Simulation summary

## BPO4 [Pc]
r2SCAN0 results
magnetization M: 0.0 μ_B/atom